compound  system  method  remark  result
H-terminated Si(100)-(2×1) (one H per dimer atom)  Cl atom (in BCl2; bonded to B; one of 2 alike) of the adsorbed product of the step Si-H* + BCl3 → Si-BCl2* + HCl, adsorbate coverage of 0.85 per nm²  r2SCAN+rVV10  the product may have lower forms  bond length Cl-B 1.75 Å; height above the adsorbate-free surface's top heavy atom 3.0 Å
(111) surface of iridium with 25% of its fcc hollows occupied by oxygen in a 2×2 superstructure  Cl atom (bonded to B, and to Ir of the surface; one of 2 alike) of intact adsorbed BCl3, adsorbate coverage of 0.98 per nm²  r2SCAN+rVV10  partly dissociated, with a bond stretched by over 18%; a bond of the surface opens  bond length Cl-B 2.11 Å; bond length Cl-Ir (to the surface) 2.38 Å; height above the adsorbate-free surface's top heavy atom 1.1 Å
MgO(100) (clean surface)  Cl atom (bonded to B, and to Mg of the surface; one of 3 alike) of intact adsorbed BCl3, adsorbate coverage of 0.71 per nm²  r2SCAN+rVV10  a bond of the surface opens  bond length Cl-B 1.89 Å; bond length Cl-Mg (to the surface) 2.71 Å; height above the adsorbate-free surface's top heavy atom 2.7 Å
α-cristobalite SiO2(101) surface with 4.9 single silanol groups per nm²  Cl atom (bonded to B; accepting an H bond from O; one of 2 alike) of intact adsorbed BCl3, adsorbate coverage of 0.61 per nm²  r2SCAN+rVV10  -  bond length Cl-B 1.85 Å; hydrogen-bond length from H to its acceptor (accepted from O) 2.21 Å; height above the adsorbate-free surface's top heavy atom 2.0 Å